{"compound": "Zn2SnSiO6", "space_group": "Cm", "method": "PBE+rVV10L", "remark": "doubtful: it includes the strain energy of another functional's geometry", "enthalpy of mixing ΔH_mix from the C2/m end members ZnSnO3 and ZnSiO3 [meV per atom]": 67.75}